With r2SCAN shifted to the HSE06 gap, we obtain for ordered Ge0.5Si0.5O2 (space group P3121) an onset of direct absorption at 1 per μm of 7.38 eV, a calculated onset above band gap of 0.87 eV, an onset of direct absorption at 10 per μm of 7.70 eV, a direct absorption at 589 nm of 0.00 per μm and an efficiency of an ideal solar cell 0.5 μm thick by direct absorption of 0.0 %. Calculations on C6H6N4O8 (space group P-1) with r2SCAN+rVV10 shifted to the HSE06 gap yield an onset of direct absorption at 1 per μm of 4.63 eV, a calculated onset above band gap of 0.08 eV, an onset of direct absorption at 10 per μm of 5.05 eV, a direct absorption at 589 nm of 0.00 per μm and an efficiency of an ideal solar cell 0.5 μm thick by direct absorption of 0.0 %. With r2SCAN+U shifted to the HSE06 gap, we obtain for Ba3MnO5 (space group I4/mcm) an onset of direct absorption at 1 per μm of 2.79 eV, a calculated onset above band gap of 0.03 eV, an onset of direct absorption at 10 per μm of 3.81 eV, a direct absorption at 589 nm of 0.00 per μm and an efficiency of an ideal solar cell 0.5 μm thick by direct absorption of 6.8 %. With r2SCAN+rVV10 shifted to the HSE06 gap, we obtain for C3H8INO2 (space group P21/c) an onset of direct absorption at 1 per μm of 5.02 eV, a calculated onset above band gap of 0.00 eV, an onset of direct absorption at 10 per μm of 6.48 eV, a direct absorption at 589 nm of 0.00 per μm and an efficiency of an ideal solar cell 0.5 μm thick by direct absorption of 0.0 %.